Computed values

We ran GGA-PBEsol on B35 iron germanide and found that its lattice constant a is 4.898 Å, its c-axis length is 3.979 Å, its ρ is 7.741 g cm⁻³, its average distance from each atom to its closest neighbor is 2.442 Å and its shortest interatomic distance d_min is 2.441 Å. As measured, it has a = 5.003 Å (hexagonal, X-ray diffraction).
We ran PBEsol+DMFT on Ge-site Mo in stannite copper cadmium germanium selenide (1 out of 5) and found that its maximum PM-phase persistent d-shell moment is 1.818 μB and its max. instantaneous d moment is 2.341 μB.
We ran r²SCAN+rVV10 on a neutral Sc monovacancy (next to 3 Co, 4 Pd, 6 Sc and 1 Zn) in ZnPd2CoSc4 in R-3m (32-atom simulation cell, with respect to the elemental phases) and found that its formation energy is 1.57 eV.
When Ti-site Ga in rock salt titanium nitride in Fm-3m (1 out of 16) is calculated with GGA-PBEsol, the ΔE_sub is 4.37 eV.
When the (110) face of AgTi2Zr3 in P4/mmm (4.3 Å thick) is calculated with mTASK, the electronic density of states near the Fermi level (within about 0.2 eV) is 0.917 states/eV per atom.
When Ga-site Ni in B2 GaCo in Pm-3m (1 out of 16) is calculated with HISS, the electronic density of states near the Fermi level (within about 0.4 eV) is 0.220 states/eV per atom.
We ran r²SCAN+SOC on the (001) face of Cu5AuPt6 in Immm (11.6 Å thick) and found that its work function φ is 5.25 eV.
When the (100) face of KSnBr3 (potassium tin tribromide) in Cmcm (4.3 Å thick) is calculated with PET-OMAD-S (machine-learned potential), the surface energy γ is 0.12 J/m2.
When Hf substituting for Y in Y2BiO2 in I4/mmm (1 in 10) is calculated with AM05 (remark: doubtful: it includes the strain energy of another functional's geometry), the ΔE_sub is 0.97 eV.
When LaY5Ir2O14 in C2/m is calculated with HISS, the net spin moment is 0.18 μB/atom.
When PbTi8Si3N4 in R-3m is calculated with r²SCAN, the heat of formation is -1.12 eV per atom.
When the neutral N self-interstitial in Zr3ScY2N6 in C2/m (calculated in a cell of 36 atoms) is calculated with r²SCAN, the max. displacement of host atoms is 0.593 Å.